- RbLiZnO2 (I-4m2): r²SCAN shifted to the HSE06 gap ordinary index n_o at 589 nm (E ⊥ c) 1.80, refractive index along the c axis at 589 nm 1.77
- intermetallic Ho₁₂Pt₇In (I4/mcm, no. 140): r2SCAN V_zz(In) 8.93 ×10²¹ V/m², asymmetry parameter of the electric field gradient at In 0.00, In quadrupolar coupling magnitude 167 MHz, maximum indium nuclear quadrupole resonance (NQR) frequency 27.8 MHz